Computed values

Formula & System & Functional & Remark & ¹¹⁵In quadrupolar coupling constant C_Q [MHz] \\
\hline
a-InGaZnO$_4$ cooled at a rate of 3 × 10¹² K/s & In atom (bonded to 5 O; 2.65 Å from the defect) at interstitial H (charge -1; as a hydroxyl; nearest metals Zn at 2.4 Å, Ga at 2.5 Å, In at 2.6 Å, In at 2.7 Å and Zn at 3.0 Å) & LAK on r2SCAN geometries & such values missed their lab check, which had only other elements; a learned potential made the glass; it may ionize in a larger cell; metals trap two of the electrons, and in HSE06 such forms are almost never as stable as charge +1; includes a lasting rearrangement of the glass; the sign means little, as η is near 1 & -208 \\